First-principles data

DFT (PBEsol) run on Rh8Al5Ga3 (No. 1), P1 chemical order, 50% hetero-pairs finished: energy difference ΔE with respect to the P1 arrangement having 58% dissimilar-atom pairs = -0.396 meV/atom